Computed values

MgCdS2 (P4/mmm) | HSE06 | atomic volume: 19.1 Å^3/atom